* aqueous [FeF3(OH)(H2O)2]²⁻, octahedral, quintet: B3LYP-D4/C-PCM with 12 explicit outer waters ⟨d(Fe–F)⟩ 2.112 Å, mean Fe–O(hydroxido) bond length 2.034 Å, Fe–water bond distance (avg.) 2.325 Å, hydrogen-bond number NHB (donor: solute, acceptor: outer waters) 4, no. of H-bonds accepted from outer H₂O 10